Calculated properties

r2SCAN+rVV10 gives the reaction Ru(PhEt)(Et-chd) → Ru(PhEt)* + Et-chd (Ru(PhEt)(Et-chd) = (1-ethyl-1,4-cyclohexadiene)(ethylbenzene)ruthenium) at a full inhibitor layer of acetylacetone (enol) (bound by Hacac + NH2* → C5H7O2* + NH3; 3.4 per nm²), less one molecule per cell, on amorphous Si3N4 with 4.3 NH2 and 4.3 NH per nm² (1.16 nm² cell) (remark: not checked against measurements; from a constrained structure, not a true saddle; its edge-sharing tetrahedra may be unusually reactive; one patch of a glass that a learned potential made; the slab has a lower form) a transition-state level, with the zero of energy at the separated reactants of 0.16 eV, a ΔE‡ (from the adsorbed state) of 1.01 eV and an inhibitor-induced shift in transition-state energy (inhibited minus uninhibited surface, each at its best site) of -0.92 eV.